{"compound": "Co3 In1 Mn2", "space_group": "Cmmm", "method": "optPBE-vdW", "remark": "doubtful: it includes the strain energy of another functional's geometry", "ΔHf [eV per atom]": 0.09}
{"compound": "Au3 Ga1 La4", "space_group": "Pmm2", "method": "r²SCAN", "ΔHf [eV per atom]": -0.82}
{"compound": "H3 P1 Se4", "space_group": "Cm", "method": "r2SCAN+D3(BJ)", "ΔHf [eV per atom]": 0.00}
{"compound": "Cs3RbK2Sb2", "space_group": "P3m1", "method": "PET-MAD-S 1.6 (machine-learned potential)", "ΔHf [eV per atom]": -0.56}
{"compound": "Hf2 Sn3 Ti3 Zr1", "space_group": "Amm2", "method": "HSE06", "ΔHf [eV per atom]": -0.44}
{"compound": "B2 Ni3 Pd1", "space_group": "Fmm2", "method": "BEEF-vdW", "ΔHf [eV per atom]": -0.15}
{"compound": "La1 O4 V1", "space_group": "I4_1/a", "method": "HSE06", "ΔHf [eV per atom]": -3.17}
{"compound": "Au1 C6 F5", "space_group": "Cmcm", "method": "LDA", "remark": "doubtful: it includes the strain energy of another functional's geometry", "ΔHf [eV per atom]": -0.68}
{"compound": "Al1 Au3", "space_group": "Immm", "method": "optB86b-vdW", "ΔHf [eV per atom]": -0.25}
{"compound": "Al2 Cr1 Ir1 O8", "space_group": "Cmmm", "method": "PBEsol", "ΔHf [eV per atom]": -2.01}
{"compound": "Cl6 Ti1 Y1", "space_group": "Fm-3m", "method": "SevenNet-l3i5 (machine-learned potential)", "ΔHf [eV per atom]": -1.90}
{"compound": "Pb2SnZn2Se5", "space_group": "I4mm", "method": "r²SCAN", "ΔHf [eV per atom]": -0.47}
{"compound": "Mg2 Pb1 Se1 Te2", "space_group": "Cm", "method": "optB86b-vdW", "remark": "doubtful: it includes the strain energy of another functional's geometry", "ΔHf [eV per atom]": -0.72}
{"compound": "W3C2", "space_group": "Cmcm", "method": "r²SCAN", "ΔHf [eV per atom]": 0.10}
{"compound": "Ga6 In1 P7", "space_group": "R3m", "method": "PBEsol", "ΔHf [eV per atom]": -0.36}
{"compound": "Mo1 O6 W2", "space_group": "P-31m", "method": "r²SCAN", "ΔHf [eV per atom]": -1.94}